Simulation summary

Q: What does r2SCAN+rVV10//rev-vdW-DF2 give for COOH adsorbed on the Ru(0001) surface with 1.3 preadsorbed EtCp ligands per nm² (in-plane cell area 1.59 nm²) (remark: the same calculation in rev-vdW-DF2 missed its lab check on clean surfaces; the clean surface's cell may differ in width)?
A: The change in adsorption energy relative to the clean surface (positive = weaker binding) is -0.16 eV.

Q: What does r2SCAN+rVV10//rev-vdW-DF2 give for (CH3)3CN adsorbed on the Mo(110) surface precovered with 9.1 × 10^14 O atoms/cm² (in-plane cell area 1.75 nm²) (remark: the same calculation in rev-vdW-DF2 missed its lab check on clean surfaces; the clean surface's cell may differ in width)?
A: The change in adsorption energy relative to the clean surface (positive = weaker binding) is 0.37 eV.